Computed values

Y3Zn2Ga in P4/mmm was studied in DFT-r2SCAN, where its resistivity times mean free path along worst axis equals 19.5 ×10⁻¹⁶ Ω m². Co2FePdSe6 in R3 was studied in DFT-r2SCAN, where its resistivity times mean free path along worst axis equals 26.4 ×10⁻¹⁶ Ω m² and its spin polarisation of current equals 69 %. Ta2Si in I4/mcm was studied in DFT-r2SCAN, where its resistivity times mean free path along worst axis equals 18.3 ×10⁻¹⁶ Ω m². Ba6Os2ON6 in R-3 was studied in DFT-r2SCAN, where its resistivity times mean free path along worst axis equals 192 ×10⁻¹⁶ Ω m² and its spin polarisation of current equals 100 %.